DFT results

An In-for-Mg substitution in tetragonal Rb3MgH5 [I4/mcm] (1 of 4 replaced) was studied in PBEsol, where its theoretical widest gap near the Fermi level equals 2.626 eV and its theoretical gap between filled and empty levels equals 0.000 eV.
A neutral Au-on-Pt antisite in Sc3Pt2Au [P4/mmm] (24-atom cell, from the pure elements) was studied in PBEsol, where its formation energy equals 0.77 eV.
cubic CaYAuGe [F-43m] was studied in LDA (remark: doubtful: it includes the strain energy of another functional's geometry), where its formation energy equals -0.82 eV per atom.
Within rev-vdW-DF2, a Sb-for-Ge substitution (9-fold site) in tetragonal Sr5Ge3 [I4/mcm] (1 of 12 replaced) is found to have a density of states within about 0.4 eV of the Fermi level of 0.444 states/eV per atom.